Computed values

rev-vdW-DF2 run on the reaction H2O* → OH* + H* on Mo(321) precovered with 1.2 PhEt per nm², 1.67 nm² cell, PhEt: ethylbenzene (remark: this method missed its lab check on clean surfaces' barriers; any barrier to entering the layer is left out) finished: transition-state energy referenced to the vapor-phase reactant = -0.40 eV
r²SCAN+rVV10//rev-vdW-DF2 run on CH₃CH₂I(ads) → C₂H₅(ads) + I(ads) on Ir(111) at an I precoverage of 4.8 nm⁻², in-plane cell area 1.03 nm² (remark: the same calculation in rev-vdW-DF2 missed its lab check on clean surfaces' barriers; any barrier to entering the layer is left out; further bonds break past the saddle) finished: transition-state energy referenced to the vapor-phase reactant = -0.42 eV
RPBE//rev-vdW-DF2 run on the reaction Ru(CH2CHCHCH2)(CO)3* → Ru(CH2CHCHCH2)(CO)2* + CO* on Ru(0001) precovered with 7.5 CO per nm², 1.59 nm² cell (remark: the saddle has no imaginary mode on a rigid slab; the top lies below the separated reactants or products) finished: transition-state energy referenced to the vapor-phase reactant = 0.74 eV
rev-vdW-DF2 run on surface reaction CH₃OH* → CH₃O* + H* over Rh(111) in the presence of 1.9 adsorbed acac groups per nm², 1.57 nm² cell, acac: acetylacetonate (remark: this method missed its lab check on clean surfaces' barriers; the barrier may be too high, as the path starts above the reactants' lowest state; any barrier to entering the layer is left out) finished: transition-state energy referenced to the vapor-phase reactant = 0.14 eV